Calculated properties

r²SCAN+DMFT at 600 K with a fixed double counting, paramagnetic predicts that Zr2NiGe2 [C2/m, No. 12] has a paramagnetic DMFT band gap of 0.0 eV, a DMFT mass renormalization of 1.07, a DMFT electronic specific heat coefficient per formula unit of 7.9 mJ/(mol K²), a largest unscreened (instantaneous) local moment along one axis within DMFT of 0.99 Bohr magnetons and a largest long-time local moment (z component, paramagnetic DMFT) of 0.05 Bohr magnetons. r²SCAN+DMFT at 600 K with a fixed double counting, paramagnetic predicts that Ni2Pd3Cu3 [P4mm] (double counting: fixed, bands: r2scan, kelvin: 600) has a paramagnetic DMFT band gap of 0.0 eV, a largest long-time local moment (z component, paramagnetic DMFT) of 0.40 Bohr magnetons and a largest unscreened (instantaneous) local moment along one axis within DMFT of 1.03 Bohr magnetons. r²SCAN+DMFT at 600 K, paramagnetic predicts that BaV4O6 [P4/mmm, No. 123] (double counting: following, bands: r2scan, kelvin: 600) has a paramagnetic DMFT band gap of 0.0 eV, a DMFT persistent local moment of 0.77 Bohr magnetons and an instantaneous local moment (DFT+DMFT) of 1.87 Bohr magnetons. r²SCAN+DMFT at 600 K with a fixed double counting, paramagnetic gives Ti7Mn8Sn5 [P4/m, No. 83] a paramagnetic DMFT band gap of 0.0 eV and an instantaneous local moment (DFT+DMFT) of 2.89 Bohr magnetons. r²SCAN+DMFT at 600 K with a fixed double counting, paramagnetic gives Mn2TiGe [Fm-3m, No. 225] (double counting: fixed, bands: r2scan, kelvin: 600) a paramagnetic DMFT band gap of 0.0 eV, a DMFT persistent local moment of 1.05 Bohr magnetons and an instantaneous local moment (DFT+DMFT) of 2.22 Bohr magnetons. PBEsol+DMFT at 600 K with a fixed double counting, paramagnetic predicts that Cr2N [P-31m, No. 162] (double counting: fixed, bands: pbesol, kelvin: 600) has a paramagnetic DMFT band gap of 0.0 eV, a DMFT mass renormalization of 2.03, a DMFT electronic specific heat coefficient per formula unit of 20.9 mJ/(mol K²), a largest long-time local moment (z component, paramagnetic DMFT) of 0.89 Bohr magnetons and a largest unscreened (instantaneous) local moment along one axis within DMFT of 2.24 Bohr magnetons. Experimentally, Cr2N (P-31m) has a band gap of 0 eV (metallic, no gap). PBEsol+DMFT at 600 K with a fixed double counting, paramagnetic gives Ti2Mn3Ge [P63/mmc, No. 194] (double counting: fixed, bands: pbesol, kelvin: 600) a paramagnetic DMFT band gap of 0.0 eV, a DMFT mass renormalization of 2.20, a DMFT electronic specific heat coefficient per formula unit of 34.6 mJ/(mol K²), a largest long-time local moment (z component, paramagnetic DMFT) of 1.08 Bohr magnetons and a largest unscreened (instantaneous) local moment along one axis within DMFT of 2.31 Bohr magnetons. PBEsol+DMFT at 600 K with a fixed double counting, paramagnetic gives Ta15MnC16 [Im-3m, No. 229] (double counting: fixed, bands: pbesol, kelvin: 600) a paramagnetic DMFT band gap of 0.0 eV, a DMFT persistent local moment of 3.09 Bohr magnetons and an instantaneous local moment (DFT+DMFT) of 3.41 Bohr magnetons. PBEsol+DMFT at 600 K with a fixed double counting, paramagnetic gives Pd5Te7 [C2/m, No. 12] a paramagnetic DMFT band gap of 0.0 eV, a DMFT mass renormalization of 1.03, a DMFT electronic specific heat coefficient per formula unit of 14.9 mJ/(mol K²), a largest unscreened (instantaneous) local moment along one axis within DMFT of 0.80 Bohr magnetons and a largest long-time local moment (z component, paramagnetic DMFT) of 0.03 Bohr magnetons.